Simulation summary

Sn3HfSSe7 [Cm]
functional: evGW0@r2SCAN
calculated band gap: 0.7 eV

LiBaCoH6 [F-43m]
functional: PBEsol
volume: 11 Å^3/atom

As4Te3S3 [No. 8], -1.2% biaxial strain in the (001) plane
functional: HSE06+D3
maximum first-shell bond length around tellurium: 3.034 angstrom
perpendicular strain ε⊥ along the (001) normal: 0.735 %

intermetallic Y2Ru3Ag [No. 166]
functional: r²SCAN
volume: 18 Å^3/atom

gallium aluminum arsenide Ga2AlAs3 [No. 8]
functional: WC
remark: doubtful: it includes the strain energy of another functional's geometry
ΔE relative to the Cmc21 ordered structure (33% unlike pairs): 0.617 meV per atom

tantalum sulfide TaS2 [No. 166], +1% uniaxial strain along [0001]
functional: MS-PBEl
density of states N(E) averaged over approximately EF ± 0.2 eV: 0.497 states/eV per atom

wurtzite CdO, started as wurtzite
functional: LDA
calculated band gap: 0.0 eV
lab value: CdO (Fm-3m): optical gap 2.1 eV (mostly optical values, may exceed electronic gap)

iron cobalt germanide FeCo3Ge [No. 63]
functional: PBEsol
lowest optical phonon frequency at Γ (imaginary shown as negative): 100.5 cm⁻¹

MnBAsO [Pmc21], at 12 GPa
functional: LDA
largest atomic spin magnetic moment: 3.358 μ_B

rutile RuO2, +1% biaxial strain in the (110) plane
functional: AM05
density of states N(E) averaged over approximately EF ± 0.2 eV: 0.612 states/eV per atom
ΔE vs. the undeformed cell: 4.114 meV per atom
half-trace of the in-plane stress tensor (compression negative): 6.717 GPa

intermetallic HoFe3Cu2 [No. 191]
functional: LDA (VWN)
total magnetic moment per atom: 0.9 μB per atom

intermetallic NbIr2Co [No. 123]
functional: r²SCAN
density of states N(E) averaged over approximately EF ± 0.2 eV: 0.449 states/eV per atom
average vF: 5.171 10⁵ m/s
GH: 183.9 GPa
E_Hill: 460.1 GPa
C11: 497.8 GPa
C12: 198.1 GPa

iron iridium silicide Fe6IrSi [No. 166], on the lattice of Fe6IrGa
functional: PET-OMat-S (machine-learned potential)
K0: 149 GPa

SbAlO3 [No. 8]
functional: DSH
strong-absorption onset (α = 10 μm⁻¹): 5.048 eV
589 nm reflectivity: 12.12 %
real part of the complex refractive index at 589 nm: 2.068
optical constant k at λ = 589 nm: 0.000
real part of the complex refractive index at 193 nm: 2.342
optical constant k at λ = 193 nm: 0.750

BaSi7P10 [No. 1], +0.8% biaxial strain in the (001) plane
functional: HSE06
calculated band gap: 1.4 eV

CuSbS [Pmn21], on the lattice of CuSbSe
functional: r2SCAN+D3(BJ)
density of states N(E) averaged over approximately EF ± 0.2 eV: 0.344 states/eV per atom

magnesium zinc oxide Mg7ZnO8 [No. 166]
functional: mBJ
calculated direct gap Eg,dir: 5.447 eV

MgZnMo2O8 [P2], +2.25% shear strain between [010] and [001]
functional: HSE06@PBE
calculated direct gap Eg,dir: 4.241 eV

BiSbSeTe2 [C2]
functional: optB88-vdW
volume: 34 Å^3/atom

C20H13Br2N [P-1]
functional: PET-OMat-S+D3(BJ) (machine-learned potential)
volume: 12 Å^3/atom

intermetallic Co3NiAl4 [No. 229]
functional: r²SCAN
total magnetic moment per atom: 0.2 μB per atom

Mg2As2O7 [No. 12], on the lattice of Mg2Ta2O7
functional: PBEsol
remark: doubtful
hole effective mass mh* harmonically averaged over directions: 1.685 m_e

Au2CdGeTe4 [Amm2]
functional: PBEsol
density of states N(E) averaged over approximately EF ± 0.2 eV: 0.412 states/eV per atom

Y2Ni2CGe2 [No. 12], at 16 GPa
functional: r²SCAN
volume: 15 Å^3/atom